According to DFT-r2SCAN, Sr2AgAl4Ge3 (space group P-4m2) has a position of the reflectivity dip of 590 nm and a reflectance R(λ_dip) of 50 %.
According to DFT-r2SCAN, Y2MgPt4Ga3 (space group P-4m2, no. 115) has a position of the reflectivity dip of 410 nm and a reflectance R(λ_dip) of 34 %.